Compound & Space group & Functional & Remark & Result & lab value \\
\hline
Hf(0001) (P6$_3$/mmc)/AlInN$_2$(110) (Pmc2$_1$) [wurtzite (10-10)] stack, fit 2 & - & r2SCAN+rVV10 & - & shortest nearest-neighbour distance across the interface 2.04 Å; interface dipole potential 0.700 eV & - \\
K$_2$SiF$_6$(110) (Fm$\bar{3}$m)/Sr$_2$Ta$_2$O$_7$(010) (Cmcm) stack & - & r2SCAN+rVV10 & - & work of separation W$_{sep}$ 0.527 J m-2; shortest nearest-neighbour distance across the interface 2.43 Å; interface dipole potential 0.288 eV & - \\
bilayer with HfSe$_3$ on top of ZrNCl & - & r2SCAN+rVV10 with HSE06 band edges & this method failed a lab check: barrier for holes & hole barrier from ZrNCl into HfSe$_3$ -1.74 eV & - \\
monoclinic Co$_3$Ir$_2$ & C2/m & r2SCAN & - & shear modulus G 103 GPa; Young's modulus of elasticity 267 GPa & - \\
bilayer with MoS$_2$ on top of SnS & - & r2SCAN+rVV10 with HSE06 band edges & this method failed a lab check: barrier for holes & hole barrier from SnS into MoS$_2$ 0.989 eV & - \\
Li4Hg3Sb & Im-3m & r2SCAN+rVV10 & - & formation energy from the elements -0.41 eV per atom & - \\
HfO$_2$(001) (P4$_2$/nmc)/IrF$_3$(10$\bar{1}$4) (R$\bar{3}$c) junction & - & r2SCAN+rVV10 with HSE06 band edges & - & hole barrier from HfO$_2$ into IrF$_3$ -2.00 eV; electron barrier from IrF$_3$ into HfO$_2$ 1.08 eV & - \\
ZnSnAs$_2$(101) (I$\bar{4}$2d) contacted by Mo$_2$GaC(10$\bar{1}$0) (P6$_3$/mmc) & - & r2SCAN+rVV10 with HSE06 band edges & this method failed a lab check: a barrier's change between two metals on one substrate & Schottky barrier Φ$_n$ 0.212 eV; Schottky barrier Φ$_p$ 0.431 eV & - \\
bilayer with WSSe on top of MoSe$_2$ & - & HSE06 with r2SCAN's spin-orbit shift & - & calculated bandgap of MoSe$_2$ 1.79 eV; calculated bandgap of WSSe 1.90 eV & - \\
Co$_2$FeSi(110) (Fm$\bar{3}$m)/LaRh$_2$(110) (Fd$\bar{3}$m) stack & - & r2SCAN+rVV10 & - & work of separation W$_{sep}$ 3.51 J m-2; shortest nearest-neighbour distance across the interface 2.35 Å; work function difference (Co$_2$FeSi minus LaRh$_2$) 1.16 eV & - \\
P63/mmc NiSb(10-10) on P42/nmc ZrO2(001) & - & r2SCAN+rVV10 & this method failed a lab check: work of separation & work of separation W$_{sep}$ 0.283 J m-2 & - \\
bilayer with GaS on top of HfNBr & - & r2SCAN+rVV10 with HSE06 band edges & this method failed a lab check: barrier for holes & hole barrier from HfNBr into GaS -0.176 eV & - \\
Fm-3m KBr(110) on P-3m1 CaZn2P2(10-11) & - & r2SCAN+rVV10 with HSE06 band edges & - & hole barrier from KBr into CaZn$_2$P$_2$ -3.40 eV; electron barrier from CaZn$_2$P$_2$ into KBr 0.619 eV & - \\
HfO$_2$(001) (P4$_2$/nmc) contacted by Ni(100) (Fm$\bar{3}$m) & - & r2SCAN+rVV10 with HSE06 band edges & this method failed a lab check: a barrier's change between two metals on one substrate & Schottky barrier Φ$_n$ 1.76 eV; Schottky barrier Φ$_p$ 4.54 eV & Ni on HfO2: Schottky barrier for electrons 3.4 eV (ALD film on (100) Si, internal photoemission) \\
Ca6In2O & Fm-3m & r2SCAN & - & mass of Mg taken up in step 1 relative to initial sample mass 11.7 % & - \\
Fm-3m Cs2ZrCl6(110) on F-43m InP(110) & - & r2SCAN+rVV10 & - & work of separation W$_{sep}$ 0.134 J m-2; shortest nearest-neighbour distance across the interface 3.02 Å; interface dipole potential -0.361 eV & - \\
InP$_{0.8125}$Sb$_{0.1875}$/InP heterojunction, pseudomorphic on InP$_{0.8125}$Sb$_{0.1875}$(001) & - & HSE06 + SOC & - & electron barrier from InP$_{0.8125}$Sb$_{0.1875}$ into InP 0.0651 eV; hole barrier from InP$_{0.8125}$Sb$_{0.1875}$ into InP 0.287 eV; calculated bandgap of InP$_{0.8125}$Sb$_{0.1875}$ 0.810 eV; calculated bandgap of InP 1.16 eV & - \\
XeF$_4$(100) (P2$_1$/c)/ZnO(0001)A (P6$_3$mc) stack & - & r2SCAN+rVV10 & - & work of separation W$_{sep}$ 1.65 J m-2; shortest nearest-neighbour distance across the interface 1.91 Å; interface dipole potential 1.24 eV & - \\
NiSb(10$\bar{1}$0) (P6$_3$/mmc)/MnAl(001) (P4/mmm) stack, fit 3 & - & r2SCAN+rVV10 & - & work of separation W$_{sep}$ 2.34 J m-2; shortest nearest-neighbour distance across the interface 2.47 Å; work function difference (NiSb minus MnAl) 0.944 eV & - \\
SiGe(110) contacted by Na & - & r2SCAN with HSE06 band edges & this method failed a lab check: a barrier's change between two contacts on one III–V crystal; this method failed a lab check: a barrier's change between two nitrides or other such compounds on Si or Ge & Schottky barrier Φ$_n$ 0.829 eV; Schottky barrier Φ$_p$ 0.206 eV & - \\
NaErS$_2$(10$\bar{1}$4) (R$\bar{3}$m)/Ge(110) (Fd$\bar{3}$m) stack, fit 2 & - & r2SCAN+rVV10 & - & work of separation W$_{sep}$ 0.518 J m-2; shortest nearest-neighbour distance across the interface 2.49 Å; interface dipole potential -0.969 eV & - \\
GdScO$_3$(100) (Pnma)/AlSb(110) (F$\bar{4}$3m) stack & - & r2SCAN+rVV10 & - & work of separation W$_{sep}$ 1.01 J m-2; shortest nearest-neighbour distance across the interface 1.75 Å; interface dipole potential -1.13 eV & - \\
bilayer with WSe$_2$ on top of ZrS$_3$ & - & r2SCAN+rVV10 & - & E$_b$ 17.3 meV/Å^2; interlayer distance d 3.47 Å; interface dipole energy -0.0108 eV & - \\
BaBiO$_3$(010) (C2/m) contacted by Cr$_2$AlC(10$\bar{1}$0) (P6$_3$/mmc) & - & r2SCAN+rVV10 with HSE06 band edges & this method failed a lab check: a barrier's change between two metals on one substrate & Schottky barrier Φ$_n$ -0.110 eV; Schottky barrier Φ$_p$ 0.698 eV & - \\